[DFT (r2SCAN)] SrMn4P2 (space group Cmmm, no. 65): Fermi-level density of states = 0.38 per eV per atom
[DFT (r2SCAN)] Y5Ru2Au (space group I4/mcm, no. 140): Fermi-level density of states = 0.79 per eV per atom